Calculated properties

Task: estimate the optB88-vdW//rev-vdW-DF2 result for SiH3CH3 adsorbed on the (100) face of CoSi terminated by both cobalt and silicon and already bearing 13.7 silicon adatoms per square nanometer (supercell area of 1.17 nm²) (remark: the same calculation in rev-vdW-DF2 missed its lab check on clean surfaces).
Answer: adsorption energy E_ads (negative = bound) -0.41 eV

Q: What does HISS give for a near-interface Si dangling bond backed by three Si, HfO2 on Si(001) (0.7 Å into the Si from interface 2, the lower (001) face of Si against HfO2, total charge 0, reaction: Si-H + NH3 → Si-NH2 + H2) (remark: one path at one site in one model; an end point may not be fully relaxed; more than one step, with one saddle converged; the products have a lower arrangement; not checked against measurements)?
A: The E_a,rev is 1.25 eV.

Q: What does r2SCAN+rVV10 give for O2 adsorbate on a clean TiC(100) substrate (molecular adsorption, coverage 0.82 nm⁻²) (remark: at best metastable, as a reacted form is lower in r2SCAN+rVV10)?
A: The shortest O(adsorbate)-Ti(surface) bond length is 1.93 Å and the largest Δd(O-O) on adsorption is 0.178 Å.

Task: estimate the binary-encounter-Bethe (BEB) theory on G0W0 levels//ωB97X-D3(BJ) result for gaseous SnH3Br (name: bromotrihydridotin) (remark: not checked against measurements).
Answer: total electron-impact ionization cross section Q_ion(100 eV) 8.84 Å², total electron-impact ionization cross section Q_ion(200 eV) 6.43 Å², total electron-impact ionization cross section Q_ion(500 eV) 3.53 Å² and total electron-impact ionization cross section Q_ion(1000 eV) 2.08 Å²

Task: estimate the r2SCAN on r2SCAN+rVV10 geometries result for HfS2(P-3m1):Ta_Hf 4.17%, 6.2×10²⁰ cm⁻³ (bulk layered host, neutral dopants in periodic supercell geometry, lattice held at undoped r2SCAN+rVV10 values, site sym. -3m, w/o SOC) (remark: not checked against measurements; another form is close in energy, and other methods may prefer it; its carriers are neither clearly free nor bound).
Answer: computed mean position of the majority-spin Ta d level in the band gap with respect to the valence band top 1.31 eV, computed E_min(Ta d, majority spin, gap) − E_VBM 1.08 eV, computed upper edge of the majority-spin tantalum d level in the band gap above the valence-band maximum 1.51 eV, occupancy of the majority-spin Ta d-like gap state 53 % and tantalum share of the majority-spin Ta d band in the band gap 40 %

Task: estimate the ωB97X-D3(BJ) result for gaseous Pt(MeCp)Me2(NH2)⁻ (doublet, rearranged, anion of: amidodimethyl(methylcyclopentadienyl)platinum).
Answer: q_Hirshfeld(Pt) 0.36 e and Hirshfeld spin density on Pt 0.54

Q: What does harmonic transition-state theory on RPBE//rev-vdW-DF2 give for the reaction NiCl* → Ni* + Cl* on Ni-terminated δ-Ni2Si(100) (axes b < a < c) precovered with 15.3 Si per nm² (supercell area of 1.05 nm²) (remark: a bond is so stretched that an adsorbate may be little more than its pieces; the barrier may be far too high, as the path may not begin at the reactant's lowest pose)?
A: The log₁₀ of the forward rate constant k_f (s⁻¹) at 200 °C is 7.0, the log₁₀ of the forward rate constant k_f (s⁻¹) at 300 °C is 7.9 and the log₁₀ of the forward rate constant k_f (s⁻¹) at 400 °C is 8.6.

Task: estimate the r²SCAN result for V on Al's site in RhAl in Pm-3m (rich limits set by the pure elements or spontaneous vacancies, ignoring other compounds) (remark: not checked against measurements).
Answer: dissolution energy of V from bulk V (Rh-rich) -0.45 eV and dissolution energy of V from bulk V (Al-rich) 1.34 eV

Task: estimate the r²SCAN result for the vacancy-tin pair (VTa–SnTa) in WC-type tantalum nitride (most stable configuration on the diffusion path) (remark: a rival form or path lies close; not checked against measurements).
Answer: P_min, lowest principal value of the elastic dipole tensor P_ij (P > 0 for expansion) -7.0 eV, median of the three elastic dipole tensor eigenvalues (positive when the crystal tends to expand) 7.8 eV and maximum eigenvalue of the elastic dipole tensor P_ij (positive = expansive) 7.8 eV

Task: estimate the ωB97M-V//ωB97X-D3(BJ) result for the gas-phase dissociation Ir(iPr-amd)(C2H4)⁻ → Ir(C2H4)⁻ + iPr-amd (iPr-amd: N,N'-diisopropylacetamidinato) (remark: not checked against measurements; a ground state's spin is unsure; spin-contaminated).
Answer: dissociation energy at 0 K 4.36 eV

Task: estimate the HSE06 on r2SCAN geometries result for a Zn atom (bonded to 4 O; 1.95 Å from the defect) at an O vacancy (charge +2; the missing O was bonded to 4 Zn; nearest metals Zn at 1.9 Å, Zn at 2.1 Å, Zn at 2.4 Å, Zn at 2.9 Å and Zn at 2.9 Å) in amorphous InZnO_x (In/Zn = 1/3) (remark: such values missed their lab check; a learned potential made the glass; the sign means little, as η is near 1).
Answer: ⁶⁷Zn NMR quadrupolar coupling parameter C_Q -21.3 MHz

Q: What does rev-vdW-DF2 on r2SCAN+rVV10 geometries give for an isolated sulfur atom on freestanding graphene with a one-ring, six-atom nanopore whose 6 rim carbons are replaced by nitrogen (remark: barely checked against measurements)?
A: The deepest-site energy referenced to an adatom on the defect-free sheet is -1.19 eV.

Task: estimate the HSE06 result for interstitial-type H defect near the boundary of non-crystalline HfO2 on non-crystalline Al2O3 (1.0 Å inside a-Al2O3 from interface 1, coordinated by 1 O (q = +1) or by 1 Al and 1 Hf (q = -1)) (remark: one site in one model; this method missed its lab check; includes rebonding).
Answer: ΔQ between the relaxed geometries of charge states +1 and -1 10.9 amu^½ Å

Q: What does harmonic transition-state theory on rev-vdW-DF2 give for the reaction NbBr5* → NbBr4* + Br* on Si-terminated NbSi2(10-12) precovered with 6.5 Br per nm² (1.53 nm² cell) (remark: this method missed its lab check on clean surfaces' barriers; the surface itself rearranges; the barrier may be far too high, as the top wasn't joined to the reactant; no saddle, as the path falls straight to the products; may be too fast, as any rise to the separated fragments isn't counted)?
A: The log₁₀ of the forward rate constant k_f (s⁻¹) at 200 °C is 7.4, the log₁₀ of the forward rate constant k_f (s⁻¹) at 300 °C is 8.4 and the log₁₀ of the forward rate constant k_f (s⁻¹) at 400 °C is 9.0.

Task: estimate the HSE06//r2SCAN+rVV10 result for the reaction H2O(g) → O(surface) + H2(g) on Ge(110), with one H on each top Ge atom, after adsorbing 4.4 O per nm² (1.36 nm² cell) (remark: r2SCAN+rVV10 missed its lab check on metals).
Answer: mean reaction energy between zero coverage and this coverage -0.04 eV

Q: What does a mean-field microkinetic model on RPBE//rev-vdW-DF2 (worse than guessing on published processes) give for MoCl4/SiH4/H2 thermal ALD of MoSi2 on Si-terminated hexagonal MoSi2(10-11) (doses: 10 Pa for 2 s then 100 Pa for 10 s then 100 Pa for 10 s, with 5 s purges) (remark: this model missed its lab check; some by-products' volatility is assumed; saturation is unsure, as dense layers rebuild the surface; no growth of MoSi2; that may be false, as this functional puts deposition too far uphill)?
A: The net growth per cycle (GPC) of Mo at 100 °C is 0.00 atoms/nm² and the net growth per cycle (GPC) of Si at 100 °C is 0.00 atoms/nm².

Q: What does RPBE//r2SCAN+rVV10 give for the reaction In* + 3 F* + NMe3(g) → In vacancy + InF3(NMe3)(g) at a top In atom (originally bonded to 6 F) on InF3(01-12) surface (1.17 nm² supercell) (remark: not checked against measurements)?
A: The net reaction energy per atom removed is 2.14 eV.

Task: estimate the PW6B95-D3(BJ)//ωB97X-D3(BJ) result for VCl4 + SiH(CH3)3 → VHCl3 + SiCl(CH3)3 (gas-phase ligand exchange) (remark: not checked against measurements).
Answer: reaction enthalpy ΔH_r (298 K) 20.9 kJ/mol

Task: estimate the binary-encounter-Bethe (BEB) theory on G0W0 levels//ωB97X-D3(BJ) result for gaseous Ir(MeCp)(cod) (name: (1,5-cyclooctadiene)(methylcyclopentadienyl)iridium) (remark: not checked against measurements).
Answer: total electron-impact ionization cross section Q_ion(50 eV) 44.6 Å², total electron-impact ionization cross section Q_ion(70 eV) 46.3 Å², total electron-impact ionization cross section Q_ion(100 eV) 44.5 Å², total electron-impact ionization cross section Q_ion(200 eV) 34.7 Å², total electron-impact ionization cross section Q_ion(500 eV) 20.2 Å² and total electron-impact ionization cross section Q_ion(1000 eV) 12.2 Å²

Task: estimate the r2SCAN+rVV10 result for HNMe2 adsorbed on bare amorphous Al2O3 (molecular adsorption, coverage 0.90 nm⁻²) (remark: one small patch, and a learned potential made the glass).
Answer: surface deformation energy 0.33 eV, adsorbate distortion energy 0.03 eV, interaction energy of the deformed adsorbate and surface -2.27 eV and non-local dispersion part of the adsorption energy -0.19 eV

Task: estimate the PBEsol result for Zn_5 on bare wz-ZnO(10-10) (without surface reaction) (remark: the same calculation in r2SCAN+rVV10 missed its lab check).
Answer: energy of the heaped or upright form relative to the flat-lying form 0.22 eV

Task: estimate the r2SCAN with semicore states result for an O atom (bonded to 2 Ga and 1 Zn at 1.86 to 1.93 Å) in amorphous In-Ga-Zn oxide (In:Ga:Zn = 2:1:3) (defect-free, quenched sample 4) (remark: such values missed their lab check; a learned potential made the glass).
Answer: ¹⁷O C_Q 5.71 MHz

Task: estimate the PBE0-D3(BJ)/SMD//B3LYP-D4 result for the Si-Si bond of the silicon cluster model SiH3-SiH3 undergoing oxidation by HO2⁻ in aqueous solution (additional explicit waters: none, etchant: 1 mol/L, oxidation mechanism: stepwise) (remark: this method missed its lab check; with so few waters the separated reactants lie too high, so the etchant seems too reactive).
Answer: relative Gibbs energy of the post-reaction complex (25 °C, separated reactants as zero) -503.3 kJ/mol

Task: estimate the rev-vdW-DF2 result for the band of the C-C stretch of CH3 bonded to C (mixed with the symmetric N-C stretch of CH bonded to two C and N; the 3rd highest in wavenumber of 3 such; one mode per cell) at the reacting site after the step SiH3(NiPr2) → SiH3* + NiPr2* on Mo(110) with no preadsorbed species (1.1 nm² surface cell) (remark: the product may have lower forms).
Answer: mean length of the bonds involved in the stretch 1.531 Å